Simulation summary

crystal  system  theory  remark  adsorption energy before reaction (negative if bound) [eV]  reaction energy (from the separated reactants to the product) [eV]
Si(100)-(2×1), with one Cl on each dimer atom  etch step (*Ge)2SiCl2 + Cl2(g) → (*Ge)SiCl3 + *GeCl (Cl2 breaking the Si-Ge back bond; once the site has reacted with 1 Cl2; Ge in place of two of the site's Si neighbours), 1.18 nm² cell  r²SCAN+rVV10  not checked against measurements; includes the strain of a crowded layer  -0.17  -2.59
α-cristobalite SiO2(101) with 4.9 F per nm²  etch step (*O)2SiF2 + HCl(g) → (*O)SiClF2 + *OH (HCl breaking the Si-O back bond; once the site has reacted with 1 HF), 1.63 nm² cell  HSE06-D3(BJ)//r²SCAN+rVV10 with a CCSD(T) cluster correction  not checked against measurements  -0.18  0.49